Computed values

According to r²SCAN on r²SCAN+rVV10 geometries, a C atom (in C6H14N; bonded to 3 H and C; one of 4 alike) of the adsorbed product of the step SiH3(NiPr2) → SiH3* + NiPr2* on clean TiN(100) (coverage 0.86 per nm²) (remark: the product may have lower forms) has a ground-state partial charge on C from Bader analysis of 0.03 e and a max–min spread in initial-state C 1s chemical shifts among like atoms of 0.41 eV.
According to DFT (r2SCAN), a Cd-for-Ga substitution adjacent to a vacancy on the P sublattice in zinc-blende gallium phosphide (in its lowest form at each charge) (remark: not checked against measurements) has a relaxation volume ΔV_rel of the 0 charge state of -10.3 Å³, a dE_f/dε for biaxial strain in the (001) plane, tension positive, q = 0 of 65 meV/%, a strain sensitivity of the defect formation energy under [110] uniaxial tensile stress, signed minimum over orientations (q = 0) of 9 meV/% and a strain sensitivity of the defect formation energy under [110] uniaxial tensile stress, signed maximum over orientations (q = 0) of 55 meV/%.
At the PBE0-D3(BJ)//ωB97X-D3(BJ) level, the homogeneous gas reaction in which Pt(CH₃)₂(CO) oxidatively adds H₂O to afford PtH(CH₃)₂(OH)(CO) (remark: the same calculation in ωB97M-V missed its lab check on activation energies) shows a 298 K activation enthalpy for the singlet channel measured from the separated-reactant asymptote of 105.1 kJ/mol.
According to RPBE//r²SCAN+rVV10, the reaction 1/2 I2(g) → I(surface) on initially bare Si(111), with adatoms and rest atoms (2×2), after adsorbing 1.3 I per nm² (1.53 nm² cell) (remark: r2SCAN+rVV10 missed its lab check on metals; a rebuilt layer, which a real surface needn't reach) has a mean reaction energy between zero coverage and this coverage of -1.58 eV.
According to DD-PBE0 on HSE06 geometries, an Y-for-La substitution adjacent to an Y-for-La substitution in hexagonal lanthanum oxide (charge -1, spin 1/2, about C1 symmetry, nucleus: La with 7 O at 2.36 to 2.89 Å, 3.73 Å from the atom with the most spin) (remark: the defect's images may have set the spin's place) has an atomic spin population (Voronoi partitioning) of 0.064 electrons.
At the r²SCAN+rVV10 on r²SCAN geometries level, Rh_i in amorphous GeO₂ (charge +1, Fermi level at mid-gap, mean over cells' lowest sites) (remark: not checked against measurements; a learned potential made the glass) shows a solution energy with respect to elemental bulk Rh of 1.70 eV and a solution energy (atomic Rh reference) of -4.09 eV.
At the DFT (r2SCAN) level, an O atom (bonded to 1 In, 1 Ga and 1 Zn; 3.06 Å from the defect) at an O vacancy (charge 0; the missing O was bonded to 2 In and 1 Ga; nearest metals In at 1.6 Å, Ga at 1.7 Å, In at 2.2 Å, In at 3.1 Å and Zn at 3.5 Å) in amorphous 3:1:1 indium-gallium-zinc oxide (remark: such values missed their lab check; a learned potential made the glass) shows a ¹⁷O quadrupole coupling constant (C_Q) of 4.51 MHz and an EFG asymmetry parameter η of 0.66.
According to hybrid DFT (HSE06), a Nb-for-Zr substitution adjacent to an interstitial F atom in m-zirconia (charge -2, spin 1, about C1 symmetry, nucleus: Zr with 7 O at 2.03 to 2.30 Å, 3.39 Å from the atom with the most spin) (remark: hardly checked against measurements for such a metal; the isotropic part is numerically unsure by about 3 MHz; the isotropic part lacks core polarization) has an a_iso(⁹¹Zr) of -3.69 MHz.
According to r²SCAN+rVV10, a free-standing (101) film of 12 cation layers cut from polar orthorhombic (Pca21) Hf0.5Zr0.5O2 (polar axis c, Hf and Zr in alternate planes, 1×2 cell, with 1 × (O²⁻ added on the positive face and O²⁻ taken off on the negative face) per 74 Å² cell) (remark: not checked against measurements; the bare film is only metastable) has a per-pair energy of adding charges to the surfaces of the bare film (negative means energetically favourable) of -2.413 eV and a Δ(E_vac − E_VBM) relative to the bare film (bulk VBM, mean of the two faces) of -0.08 eV.
At the HSE06 on r²SCAN geometries level, a Ga atom (bonded to 5 O; 3.73 Å from the defect) at an O vacancy (charge +2; the missing O was bonded to 2 In and 1 Ga; nearest metals In at 1.6 Å, Ga at 2.6 Å, In at 2.6 Å, Ga at 3.1 Å and Ga at 3.6 Å) in amorphous InGaO_x (In/Ga = 1/2) (remark: such values missed their lab check; a learned potential made the glass; includes a lasting rearrangement of the glass) shows a ⁷¹Ga C_Q of -9.8 MHz.
According to r²SCAN+rVV10, a shorted metal-ferroelectric-metal structure of Pca2_1 Hf₀.₅Zr₀.₅O₂(001) with W(110) as top and bottom electrodes (8 cation planes thick, ordered alloy, bcc W strained to fit the film, single domain, polarization counted from cubic fluorite, with Ga in place of all the outermost cations and 1/2 O removed for each outermost cation at its top interface, polarized away from the top interface, planes counted from the interface that the polarization points away from) (remark: not checked against measurements; an interface reacted) has a mean cation Bader charge q_Bader in cation plane 7 of 2.67 e and a mean cation Bader charge q_Bader in cation plane 8 of 2.33 e.
According to rev-vdW-DF2//r²SCAN+rVV10, the ligand transfer F* + AlCl(CH3)2 → CH3* + AlFCl(CH3), which hands CH3 to a top Ti atom (originally bonded to 4 O and 2 F) on fluorinated anatase TiO2(101), with 10.3 F per nm² (1.16 nm² cell) (remark: not checked against measurements) has a relative energy of the most stable bound configuration found, referenced to the separated reactants of -0.69 eV and an energy change from the most tightly bound state found to the separated products of 0.72 eV.
At the PBEsol on r²SCAN geometries level, an extra Bi atom in porous organosilicate glass (SiCOH) with two methyl groups to three Si (charge +2, Fermi level at mid-gap, mean over cells' lowest sites) (remark: not checked against measurements; the glass is a bond-switching model) shows a solution energy with respect to elemental bulk Bi of 5.18 eV and a solution energy (atomic Bi reference) of 2.28 eV.
At the LAK on r²SCAN geometries level, an O atom (bonded to 1 In, 1 Ga and 1 Zn; 2.94 Å from the defect) at an O vacancy (charge +2; the missing O was bonded to 2 In and 1 Zn; nearest metals Zn at 1.9 Å, In at 1.9 Å, In at 2.3 Å, In at 3.1 Å and In at 3.2 Å) in amorphous 4:1:1 indium-gallium-zinc oxide (remark: such values missed their lab check; a learned potential made the glass) shows a ¹⁷O quadrupole coupling constant (C_Q) of 5.52 MHz.
According to RPBE//r²SCAN+rVV10, the reaction Li(CF3COO)* → Li vacancy + Li(CF3COO)(g) at a top Li atom (originally bonded to 5 F) on LiF (100) (1.18 nm² cell) (remark: not checked against measurements) has a desorption energy (E_des) of the etch product of 1.96 eV.
According to RPBE, W replacing Cu at the coincidence-site interface joining the Al-terminated (001) face of θ-CuAl₂ to the (001) face of TiN (one solute atom per 0.72 nm², matched at 1:4 surface cells, rotated by 0°, TiN strained by 0.3% and 0.3%) (remark: not checked against measurements; an idealized interface, with no sites tried inside the TiN) has an E_seg at the most stable segregation site, relative to a substitutional site in bulk CuAl₂ (negative if bound) of -0.75 eV.